DFT results

Crystal, Symmetry, Case, Theory, Surface energy [J/m²]
SnGeS3(110) slab, "P2_1/c, #14", "outermost layer Sn, subsurface S", r²SCAN+rVV10, 0.2
ordered CdTe0.5Se0.5(11-20) slab, "P3m1, #156", "outermost layer Cd2TeSe, subsurface Cd2TeSe", r²SCAN+rVV10, 0.3
In6S7, P21/m, "(10-2) surface, ending in In over 2 S", DFT-r2SCAN, 0.3
SrVO3(11-1) slab, "P2_1/m, #11", "outermost layer O, subsurface 2 O", r²SCAN+U, 0.6
C49 TiGe2(131) slab, -, "outermost layer TiGe, subsurface 2 Ge", DFT-r2SCAN, 1.1
Ni2Zn3Ge(100) slab, "Fd-3m, #227", "outermost layer half a layer of Zn, subsurface Zn", DFT-r2SCAN, 1.3
Zr5Sn3(0001) slab, "P6_3/mcm, #193", "outermost layer half a layer of Zr, subsurface Zr3Sn3", DFT-r2SCAN, 1.6
LaMnTeO6(001) slab, "C2/c, #15", "outermost layer half a layer of La, subsurface O", r²SCAN+U, 1.3
α-ZnP2(101) slab, -, "outermost layer Zn (out of ZnP), subsurface P (out of ZnP) and P", DFT-r2SCAN, 0.9
MgV4O8(001) slab, "C2, #5", "outermost layer V2O2, subsurface O", r²SCAN+U, 0.8
La3Mn4Sn4(001) slab, "Immm, #71", "outermost layer half a layer of LaSn2, subsurface La", DFT-r2SCAN, 1.1
wurtzite CdSe(21-30) slab, -, "outermost layer CdSe, subsurface CdSe", r²SCAN+rVV10, 0.4
Ba2NbO4(103) slab, "I4/mmm, #139", "outermost layer half a layer of O, subsurface O and Ba", DFT-r2SCAN, 1.0
Na4OI2(210) slab, "I4/mmm, #139", "outermost layer Na4OI2, subsurface Na4OI2", DFT-r2SCAN, 0.4
SrAl4(112) slab, "I4/mmm, #139", "outermost layer Al, subsurface SrAl2", DFT-r2SCAN, 0.8
BaCu3InS4(110) slab, "Ama2, #40", "outermost layer 3 S, subsurface CuS", DFT-r2SCAN, 0.4
Co4Ir5(001) slab, "Immm, #71", "outermost layer half a layer of Ir, subsurface Co2Ir", DFT-r2SCAN, 2.6
A15-type V3Ge(110) slab, -, "outermost layer half a layer of Ge, subsurface V", DFT-r2SCAN, 2.4
Ba2InNbO6(111) slab, "Fm-3m, #225", "outermost layer half a layer of In, subsurface BaO3", DFT-r2SCAN, 1.6
Ca3Ir(CN)3(11-20) slab, "P6_3/m, #176", "outermost layer N (out of CN), subsurface Ca (out of CaC), N, C (out of CaC), Ca, C (out of CN) and CaN", DFT-r2SCAN, 0.7
Na3GaB4O9(100) slab, "P2_1/m, #11", "outermost layer Na, subsurface 2 O", DFT-r2SCAN, 0.4
Mg5ZnO6(131) slab, "C2/m, #12", "outermost layer Mg5ZnO6, subsurface Mg5ZnO6", DFT-r2SCAN, 1.1
Y3Pt2Ga9, Immm, "(011) surface, ending in half a plane of Ga over Ga and Y", DFT-r2SCAN, 1.1
Cd2ZnTe2Se(310) slab, "Cmc2_1, #36", "outermost layer CdTe, subsurface CdZnTeSe", r²SCAN+rVV10, 0.4